Formula & Functional & Bader net charge Q_ads [e] & Work function change upon adsorption at one adsorbate per 1.02 nm² [eV] & Highest unscaled harmonic adsorbate frequency ω_max [cm^-1] \\
\hline
NH2NH adsorbed on Ru(0001) & rev-vdW-DF2 & -0.27 & -1.00 & 3354 \\